CoLi$_{2}$S$_{2}$ [Fdd2, orthorhombic] by r²SCAN => net magnetization 0.00 μB per atom
ordered Mg$_{0.8}$Zn$_{0.2}$Se [I$\bar{4}$, tetragonal] by r2SCANh => mean atomic volume 25.5 Å^3/atom
NiRb$_{2}$Br$_{6}$ [Fm$\bar{3}$m, cubic] by r2SCAN+rVV10 => E$_{f}$ -1.13 eV per atom
BaCrO$_{6}$Te [P2$_{1}$, monoclinic] by r2SCAN+U => net magnetization 0.00 μB per atom